According to ωB97M-V/SMD//B3LYP-D4, the second transition state in the aqueous cleavage of the Si-O bond of Si(OH)3-OSi(CH3)3 (a cluster model of a silylated oxide or low-k film) by HF (3 further explicit waters, etchant at 1 mol/L, associative path; at this point: H transfer) has a WBI of the Si–O bond to the leaving group of 0.48, a q_IAO(central Si) of 1.91 e and an IAO charge q(O) of the leaving atom of -0.90 e.
At the ωB97M-V/SMD//B3LYP-D4 level, the first transition state in the aqueous acid hydrolysis of the Si-O bond of Si(OH)3-OSiH3 (a cluster model of SiO2) with H3O⁺ (6 further explicit waters, etchant at 1 mol/L, associative path; at this point: Si-O forms) shows a WBI of the Si–O bond to the leaving group of 0.67, a q_IAO(central Si) of 1.91 e, an IAO charge q(O) of the leaving atom of -1.03 e and a Si-O WBO (bond being formed) of 0.20.
At the ωB97M-V/SMD//B3LYP-D4 level, the TS2 structure for aqueous-phase Si–O scission of Si(OH)2F-OSiH3 (a molecular model of SiO2) by the HF2⁻ anion (6 further explicit waters, etchant at 1 mol/L, associative path; at this point: H transfer) shows a WBI of the Si–O bond to the leaving group of 0.44, a q_IAO(central Si) of 1.95 e and an IAO charge q(O) of the leaving atom of -0.93 e.
According to ωB97M-V/SMD//B3LYP-D4, the first transition state in the aqueous cleavage of the Si-O bond of Si(OH)2-O in the ring Si(OH)2O(SiH2O)2 (a cluster model of strained SiO2) by HO2⁻ (keeping its O-O bond) (3 further explicit waters, etchant at 1 mol/L, associative path; at this point: Si-O forms) has a WBI of the Si–O bond to the leaving group of 0.67, a q_IAO(central Si) of 1.88 e, an IAO charge q(O) of the leaving atom of -1.02 e and a Si-O WBO (bond being formed) of 0.20.